monoclinic As5 Cu1 Ga2 Si2 (C2) was studied in r2SCAN meta-GGA, where its ρ equals 4.92 g/cm³ and its cohesion energy equals 3.57 eV/atom.